Cu3BaSi4O12 in C2/m, no. 12 by r2SCAN+U → K0 103 GPa
Ti2TcFe in P4/mmm by r2SCAN meta-GGA → ΔEf -0.37 eV/atom